Simulation summary

formula & space group & case & theory & remark & formation energy from the elements [eV per atom] & experiment \\
\hline
PdAu6Sn & I4/mmm, #139 & - & PBEsol & - & -0.12 & - \\
Sc2InGaO6 & R3, #146 & R3 ordered phase, 33% dissimilar pairs & r2SCAN & - & -2.82 & - \\
β-ZrSi & Cmcm & - & PBEsol & - & -1.03 & ZrSi (phase not stated): formation enthalpy = -155 kJ/mol (298 K) \\
SbGaO3 & R3m, #160 & - & RPA@r2SCAN & - & -1.68 & - \\
SnSi7C3Ge5 & R3m, #160 & - & PET-OMat-S (machine-learned potential) & - & 0.33 & - \\
C20H10Br8O4 & P-1, #2 & - & HSE06+D3(BJ) & doubtful: it includes the strain energy of another functional's geometry & -0.15 & - \\
TiTaCr4 & F-43m, #216 & - & SOGGA & - & -0.14 & - \\
AuNiPd2 & P3m1, #156 & - & PBEsol & - & 0.07 & - \\
Ba3CaIr2O8 & P-3m1, #164 & - & PBEsol & doubtful & -1.78 & - \\
CuAlSeTe & R3m, #160 & - & r2SCAN & - & -0.45 & - \\
BaSrSc4O8 & P-31m, #162 & - & SCAN+rVV10 & - & -3.54 & - \\
LaAgO3 & Pm-3m, #221 & - & r2SCAN & - & -1.76 & - \\
GaAl2Sb3 & P3m1, #156 & P3m1 ordered phase, 17% dissimilar pairs & PBEsol & - & -0.12 & - \\
Hf6GeSi & Pm-3, #200 & - & r2SCAN+rVV10 & doubtful: it includes the strain energy of another functional's geometry & -0.25 & - \\
Ba4HgPb2 & R-3m, #166 & - & LDA & - & -0.64 & - \\
Cs2I3BrF2 & I4mm, #107 & - & PBEsol & - & -1.52 & - \\
Pb3HgS4 & P1, #1 & - & MS-PBEl & doubtful: it includes the strain energy of another functional's geometry & -0.33 & - \\
Sr2MgAl3 & Cm, #8 & - & PBEsol & - & -0.20 & - \\
MnFe5Pd2 & Pmmm, #47 & - & MACE-MPA-0 (machine-learned potential) & - & 0.07 & - \\
MnTiCu & P4/nmm, #129 & - & PBEsol & - & 0.04 & - \\
Pb3CdS4 & Pmm2, #25 & - & WC & doubtful: it includes the strain energy of another functional's geometry & -0.51 & - \\
Hf3Zr3RuBi2 & P-62m & - & PBEsol & - & -0.41 & - \\
ZrMoSe2Te2 & P2/m & - & rVV10 & - & -0.60 & - \\
Ag5Co2S4Br & Imm2 & - & PET-OMat-S (machine-learned potential) & doubtful: it relaxed to a cell whose proportions differ from the given one's by over 8% & -0.07 & - \\
Pt2Co3Rh & Pmm2, #25 & - & r2SCAN & - & -0.06 & - \\
Ir7Sn & Fm-3m, #225 & - & RPA@r2SCAN & - & -0.03 & - \\
PbBiTe3 & P21/m & - & rev-vdW-DF2 & - & -0.20 & - \\
ZrTiFe2Ir2Al2 & P-4m2 & - & revTPSS & doubtful: it includes the strain energy of another functional's geometry & -0.73 & - \\
Ta3W2Co & Cmmm, #65 & - & PET-OMat-S (machine-learned potential) & - & -0.09 & - \\
Hf2CoCu3Al2 & P3m1 & - & PET-OMat-S (machine-learned potential) & - & -0.38 & - \\
WMo2S4Te2 & P3m1, #156 & - & r2SCAN+D3(BJ) & - & -0.69 & - \\
MgCdHg2Te4 & I-4m2, #119 & - & HSE06 & doubtful: it includes the strain energy of another functional's geometry & -0.35 & - \\